Computed values

At the transition-state theory on r2SCAN+rVV10 level, the reaction NH3(g) → NH2* + H* (dissociative adsorption) at the two atoms of one dimer (bare Si and bare Si) on otherwise H-saturated 3C-SiC(001)-2×1 slab (1.52 nm² surface cell) (remark: this method missed its lab check on barriers) shows a common logarithm of the rate constant in s⁻¹ for the adsorbed reactant to cross the barrier at 1100 °C of 10.3, a common logarithm of the rate constant in s⁻¹ for the adsorbed reactant to cross the barrier at 1350 °C of 10.7 and a common logarithm of the rate constant in s⁻¹ for the adsorbed reactant to cross the barrier at 1600 °C of 11.0.